Calculated properties

When cubic Co₂₁MnMoB₆ (F4̄3m) is calculated with DFT-PBE, the heat of formation is -0.19 eV per atom. When hexagonal zinc indium sulfide (P6₃mc) (under uniaxial strain of -3% in the [11̄00] direction, other dimensions fixed) is calculated with optB88-vdW, the ΔE vs. the undeformed cell is 6.105 meV atom⁻¹ and the uniaxial stress (tension positive) is -2.799 GPa. We ran PET-OMAD-S (machine-learned potential) on trigonal Li₂F (P3̄m1) (+1.6% [112̄0] uniaxial strain) and found that its ΔE vs. the undeformed cell is 0.697 meV atom⁻¹ and its uniaxial stress (tension positive) is 1.212 GPa. When cubic Al₄VHgSe₈ (F4̄3m) is calculated with PET-OMat-S (machine-learned potential), the polycrystalline longitudinal elastic wave velocity v_l is 4.369 km s⁻¹, the isotropic aggregate V_S is 2.205 km s⁻¹ and the Debye temperature from elastic wave velocities is 259.0 K.